PBE+rVV10L run on Ba2TiTaO6 [P4/mmm] finished: density of states within about 0.2 eV of the Fermi level = 0.235 states/eV per atom